{"formula": "MgCdS2", "sg": "P3m1", "xc": "DFT (r2SCAN)", "total energy with respect to the Pmc21-ordered phase [meV/atom]": 4.975}